ωB97M-V/SMD//B3LYP-D4 run on wet-etch reaction in which aqueous HF2⁻ breaks the Si-Si bond of silicon modeled as a SiH2F-SiH3 cluster, 3 further explicit waters, etchant at 1 mol/L, associative path (remark: this method missed its lab check; no saddle was found, so a constrained structure stands in for it) finished: electronic energy of the first saddle point (Si–F bond formation) measured from the separated reactants = -20.5 kJ/mol
r2SCAN + transition-state theory run on interstitial hydrogen in amorphous indium zinc oxide (In:Zn = 1:5), 150-atom sample no. 2 (remark: a learned potential made the glass; the activation energy is too high, to judge by measurements) finished: activation energy of the defect's diffusivity at charge +1, 100 to 400 °C = 1.19 eV, Arrhenius pre-exponential of the diffusivity as log10(D_0 in cm²/s), q = +1, T = 100–400 °C = -1.5
r2SCAN+rVV10//rev-vdW-DF2 run on SiBr2Cl2 adsorbed on the Si-terminated HfSi(210) surface (b < c < a) (remark: the same calculation in rev-vdW-DF2 missed its lab check on binding energies) finished: harmonic Gibbs free energy of adsorption at 10 Pa and 200 °C = 0.45 eV, harmonic Gibbs free energy of adsorption at 10 Pa and 300 °C = 0.71 eV, harmonic Gibbs free energy of adsorption at 10 Pa and 400 °C = 0.96 eV
DD-PBE0 on HSE06 geometries run on diamond cubic Si (Fd-3m), Si_{i}–Sn_{Si} center, charge +1, spin 1/2, about Cs symmetry, nucleus: Si with 4 Si at 2.35 to 2.44 Å and 1 Sn at 2.68 Å, 2.43 Å from the atom with the most spin, mean of 2 alike (remark: this charge is never the stable one; the isotropic part lacks core polarization) finished: ²⁹Si isotropic hf coupling (A_xx + A_yy + A_zz)/3 = -34.6 MHz, anisotropic ²⁹Si hyperfine constant b (A∥ = a + 2b) = -2.96 MHz
ωB97M-V/SMD//B3LYP-D4 run on aqueous cleavage of the Si-Si bond of Si(OSiH3)(SiH3)2-SiH3 (a cluster model of silicon under its native oxide) by HF, 3 further explicit waters, etchant at 1 mol/L, associative path (remark: this method missed its lab check) finished: ΔE_elec of the reactant complex vs. separated reactants = -23.7 kJ/mol, electronic energy of the first saddle point (Si–F bond making with 2 H transfers) relative to the separated-reactant asymptote = 6.0 kJ/mol, electronic energy of the intermediate (IM, adduct) relative to the separated-reactant asymptote = -3.5 kJ/mol, electronic energy of the second transition state relative to the separated reactants (Si-Si breaks and 2 H transfers) = 45.5 kJ/mol, ΔE_el(separated reactants → product complex) = -124.5 kJ/mol
optB88-vdW//r2SCAN+rVV10 run on amorphous Si3N4, surface groups: 4.3 NH2/nm² + 4.3 NH/nm², reaction N-H* + SiH3Cl → N-SiH3* + HCl, 1.16 nm² cell (remark: not checked against measurements; its edge-sharing tetrahedra may be unusually reactive; one patch of a glass that a learned potential made; the slab has a lower form) finished: reaction energy between isolated reactants and isolated products = 0.12 eV
LAK on r2SCAN geometries run on crystalline InGaZnO4 (R3m) at a substitutional Nb doping level of 1.4×10²¹/cm³ (Ga-site fraction 11.1%), crystal with Ga and Zn in separate layers, periodic array of neutral dopants, at the undoped r2SCAN lattice, site symmetry m, no spin-orbit coupling (remark: not checked against measurements; another form is close in energy, and other methods may prefer it) finished: mean energy of the second-lowest majority-spin Nb d level in the conduction band (above the valence band edge) = 4.14 eV, bottom of the second-lowest majority-spin Nb d level in the conduction band (above the valence band edge) = 3.82 eV, top of the second-lowest majority-spin Nb d level in the conduction band (above the valence band edge) = 4.46 eV, filling of the second-lowest majority-spin Nb d level in the conduction band = 0.0 %, share on Nb of the second-lowest majority-spin Nb d level in the conduction band = 61 %
rev-vdW-DF2 run on reaction Ir(cod)(Cp)* + O* → Ir(cod)* + cyclo[CH(O)CHCHCHCH]* on Ir(111), cod: 1,5-cyclooctadiene (remark: this method missed its lab check; the path may rise further; only an estimate, as no saddle converged) finished: reaction barrier referenced to the separately adsorbed reactants = 1.26 eV
HISS run on monoclinic HfO2, point defect Sr_{Hf}, net spin 0 μB at charge 0 and 1 μB at charge -1, in a metastable form at charge 0 (remark: one charge is never the lowest (negative U); such values missed their lab check) finished: vertical emission energy for radiative electron capture at charge state 0 = 0.12 eV
r2SCAN+rVV10 run on Cr_Al at the 180° domain wall parallel to (11-20) in hexagonal wurtzite AlN, the armchair inversion boundary, charge 0, one defect per 107 Å² of wall, wall moving held flat (remark: not checked against measurements) finished: easier-direction activation barrier for a domain-wall step across the defect = 1.845 eV, domain-wall step barrier through the defect, harder direction = 1.845 eV, overall energy barrier for the domain wall to pass the defect, easier direction = 2.271 eV, overall energy barrier for the domain wall to pass the defect, harder direction = 2.302 eV, ΔE‡ for motion of the undefected domain wall, same area of wall = 2.042 eV
ωB97M-V/SMD//B3LYP-D4 run on aqueous oxidation of the Si-Si bond of Si(BH3⁻)(SiH3)(OH)-SiH3 (a cluster model of silicon with boron) by H2O2, 3 further explicit waters, etchant at 1 mol/L, one-step oxidation (remark: this method missed its lab check; the change with temperature is unreliable) finished: ΔG‡ at 80 °C (maximum rise in G from the reactants or any prior minimum) = 140.2 kJ/mol, log10 of the reaction rate per bond in 1/s from the Eyring equation at 80 °C with 1 M etchant = -7.9
r2SCAN with half a core hole run on amorphous phase of In-Ga-Zn-O with 1:1:2 cation stoichiometry, O atom (neighbours Zn at 1.94 Å (which has 4 O), Ga at 1.98 Å (4 O), In at 2.24 Å (5 O), In at 2.32 Å (6 O); 2.32 Å from the defect) at an O vacancy (charge +2; the missing O was bonded to 2 Ga and 1 Zn; nearest metals Ga at 2.1 Å, Zn at 2.4 Å, Zn at 3.1 Å, Ga at 3.2 Å and Zn at 3.5 Å), 1 eV broadening, energy scale calibrated to ZnO's measured peak (remark: not checked against measurements; a learned potential made the glass) finished: O K-edge XAS peak cross-section (1st of 2 peaks) = 1.73 Mb, O K-edge absorption cross section at the 2nd of 2 peaks = 0.75 Mb
DFT (r2SCAN) run on interstitial fluorine in amorphous indium zinc oxide (In:Zn = 1:1), at a site where it rests at charge -1 as a fluoride ion, with F bonded to Zn at 2.04 Å, In at 2.10 Å, Zn at 2.11 Å, Fermi level at the conduction band minimum, against ½F2 (remark: a learned potential made the glass; not checked against measurements; one site in one model) finished: formation energy at charge -1 = -3.24 eV
r2SCAN+rVV10//rev-vdW-DF2 run on an adlayer of CHC on Si/Ti-terminated Ti5Si3(0001), 1.44 nm² cell (remark: not checked against measurements; the surface itself rearranges; a forced packing, past saturation; run without spin, with rev-vdW-DF2's change with spin added; the program warned about an electronic state) finished: ΔE_f per adsorbate at 9.0 nm^-2 vs. CH4(g) and H2(g), mean = 3.40 eV
harmonic transition-state theory on RPBE//rev-vdW-DF2 run on decomposition of surface-bound cyclo[CH(SiI3)CHCHCHCH] to surface cyclopentadienyl and surface SiI3 on TaSi2(10-12) terminated by Si (remark: the reactant is unbound in this method, so this means little) finished: log₁₀ of the forward rate constant k_f (s⁻¹) at 200 °C = 3.6, log₁₀ of the forward rate constant k_f (s⁻¹) at 300 °C = 5.5, log₁₀ of the forward rate constant k_f (s⁻¹) at 400 °C = 6.8
DFT (PBEsol) run on hydroxylated rutile SnO2(110), with 4.7 terminal OH and 4.7 bridging OH per nm², band of the O-H stretch of hydrogen-bonded OH bonded to two Sn (6 modes per cell), 1.3 nm² cell (remark: not checked against measurements; rough, from few k-points) finished: per-cell infrared absorption intensity summed over x and y in the surface plane = 16000 km/mol
DD-RSH-CAM + a hydrogenic model with r2SCAN's band mass run on wurtzite InN (P63mc), S on N's site (remark: an unsure finite-size correction; this method missed its lab check) finished: ε(+/0) − E_v = 0.68 eV, E_c − ε(+/0) = 0.00 eV
r2SCAN + Landauer transport run on the fcc Cu(111) / Mo-terminated W5Si3-type Mo5Si3(110) junction, listed from the bottom up, matched at 12:2 surface cells, strained by up to 1.9%, close-packed rows parallel (remark: this method missed its lab check on sharp joins of pure metals; an idealized interface; may not be converged) finished: specific resistance = 2.23 fΩ m², mean electron reflection probability for incidence from the lower Cu = 76.1 %, averaged electron reflection probability from the overlying Mo5Si3 side = 43.1 %, G/A (Landauer) = 0.2667 ×10¹⁵ S/m²
PBE0-D3(BJ) run on gas-phase reaction AlH2(dmap) → AlH(CH3N(CH3)CH2CH(CH2)O) + H2, dmap: 1-dimethylamino-2-propoxide (remark: not checked against measurements) finished: ΔH_rxn at 298 K = 134.5 kJ/mol, molar reaction entropy at 298 K, 1 bar = 104 J/(mol K)
r2SCAN-D4//ωB97X-D3(BJ) run on gas-phase dissociative ionization e⁻ + BMe(NEtMe) → B(NEtMe)⁺ + CH3 + 2 e⁻ (remark: not checked against measurements) finished: thermochemical threshold at 0 K = 10.71 eV
HSE06 ΔSCF on r2SCAN geometries run on diamond-cubic Ge, point defect V_{Ge}, at the measured lattice, charge 0, atom: Ge with 3 Ge at 2.52 to 2.53 Å, 2.0 Å from the defect (remark: such values missed their lab check; the ground state's spin is unsure; one k-point can split like atoms by about 0.3 eV) finished: Ge 2p core-level shift (CLS) referenced to the ideal bulk crystal = -0.77 eV
PBE0-D3(BJ)//ωB97X-D3(BJ) run on the gas-phase dissociation Ta(SiH3)F4 → TaF4 + SiH3 (remark: not checked against measurements) finished: BDE(0 K) = 2.27 eV
transition-state theory on r2SCAN+rVV10 run on amorphous SiO2 with 4.1 OH per nm², reaction O-[C3H9Si]* + Hf(MeCp)2Me2 → O-Hf(MeCp)2Me* + [C3H9Si]Me (Hf(MeCp)2Me2 = dimethylbis(methylcyclopentadienyl)hafnium) at a full inhibitor layer of (dimethylamino)trimethylsilane (bound by SiMe3(NMe2) + H* → SiC3H9* + C2H7N; 2.8 per nm²), 1.45 nm² cell, gas at 10 Pa (remark: not checked against measurements; a higher saddle may lie on the way; one patch of a glass that a learned potential made; the slab has a lower form; with estimated vibrations) finished: log₁₀ of the net reaction rate per surface site (s⁻¹) at 150 °C, side reactions ignored = -33.2, log₁₀ of the net reaction rate per surface site (s⁻¹) at 250 °C, side reactions ignored = -27.3, log₁₀ of the net reaction rate per surface site (s⁻¹) at 350 °C, side reactions ignored = -23.3
PBEsol (partly with r2SCAN force constants) + T-matrix and Boltzmann transport run on alpha-Al2O3 (R-3c), Sn on Al's site, charge +1, no free-carrier scattering, 1e20 defects/cm³ (remark: the same calculation in r2SCAN missed its lab check on dopants that give free carriers) finished: average phonon-defect scattering rate at 2 THz due to the mass difference only = 1.3 ns⁻¹, average phonon-defect scattering rate at 3 THz due to the mass difference only = 12 ns⁻¹, average phonon-defect scattering rate at 4 THz due to the mass difference only = 120 ns⁻¹, average phonon-defect scattering rate at 6 THz due to the mass difference only = 120 ns⁻¹, average phonon-defect scattering rate at 8 THz due to the mass difference only = 72 ns⁻¹, average phonon-defect scattering rate at 12 THz due to the mass difference only = 39 ns⁻¹
r2SCAN+rVV10 run on 5-layer stack of InSe in AbbA BccB AbbA BccB AbbA stacking, sites lettered from the bottom, anions in capitals finished: lattice constant set equal to that of the freestanding monolayer = 4.005 Å
PBE0-D3(BJ) run on gaseous GaCpCl2 finished: shortest Ga–C bond distance between the central atom and a ligand = 2.108 Å, largest Ga-C separation between central Ga and a ligand C = 3.138 Å, shortest Ga–Cl bond distance between the central atom and a ligand = 2.120 Å, largest Ga-Cl separation between central Ga and a ligand Cl = 2.139 Å, partial charge on the central Ga from IAO population analysis = 0.84 e, QTAIM atomic charge q(Ga) at the central atom = 1.51 e
r2SCAN-D4//PBE0-D3(BJ) run on the gas-phase reaction Al(N(CH3)2)2(dmap) → Al(N(CH3)2)2 + dmap, dmap: 1-dimethylamino-2-propoxide (remark: not checked against measurements) finished: ΔH_rxn at 298 K = 515.9 kJ/mol
hybrid DFT (HSE06) run on GaAl7N8 (Cm), point defect H_{N}, an ordered alloy, on the 4b site with 3 Al + 1 Ga neighbours at a mean 1.90 Å, with the pure elements as reservoirs (remark: not checked against measurements) finished: E_form (E_F at midgap) = 4.79 eV, most stable charge state with the Fermi level at midgap = 2 e, formation energy (charge +2, Fermi level at VBM) = -0.44 eV, formation energy (charge 0, Fermi level at VBM) = 5.39 eV, formation energy (charge -1, Fermi level at VBM) = 9.87 eV, formation energy (charge -2, Fermi level at VBM) = 14.90 eV
RPBE//rev-vdW-DF2 run on Al(acac)Cl* → Al(acac)* + Cl* on the Al/Ni-terminated NiAl(110) surface, acac: acetylacetonate (remark: this method puts whole depositions too far uphill) finished: ΔE of reaction with adsorbates at infinite separation = 0.58 eV
ωB97M-V/SMD//B3LYP-D4 run on water-induced Ge–O bond scission in aqueous Ge(OH)3-OGeH3 (a molecular model of GeO2), 3 further explicit waters, in pure water, associative path (remark: this method missed its lab check) finished: gas-phase electronic contribution to the activation free energy at 25 °C = -5.2 kJ/mol, implicit-solvent correction to the activation free energy at 25 °C = 5.2 kJ/mol, ΔZPVE term in ΔG‡ (25 °C) = 12.2 kJ/mol, thermal enthalpy contribution to the Gibbs free energy of activation at 25 °C = -5.8 kJ/mol, entropic barrier −TΔS‡ at 25 °C = 60.0 kJ/mol
binary-encounter-Bethe (BEB) theory on Hartree-Fock orbitals with an ωB97M-V threshold run on gaseous CoMe(CO)4, name: tetracarbonyl(methyl)cobalt (remark: not checked against measurements; its ionization threshold is unsure; Hartree-Fock's electronic state may differ from DFT's) finished: total electron impact ionisation cross-section at 70 eV = 14.9 Å², total electron impact ionisation cross-section at 100 eV = 15.5 Å², total electron impact ionisation cross-section at 200 eV = 13.8 Å², total electron impact ionisation cross-section at 500 eV = 8.93 Å², total electron impact ionisation cross-section at 1000 eV = 5.65 Å²
ωB97M-V/SMD//B3LYP-D4 with no outer waters run on aqueous species Cr(H2PO4)(H2O)5²⁺, octahedral, quartet, ligand bound by 1 phosphoryl O, protonated at phosphoryl O ×2; ligand, in any protonation state: phosphate finished: net atomic charge of chromium from intrinsic atomic orbitals = 1.60 e, H2PO4 ligand charge (IAO) = -0.55 e, average IAO charge per water ligand = 0.19 e, maximum hydrogen IAO charge = 0.453 e, Cr spin population = 2.93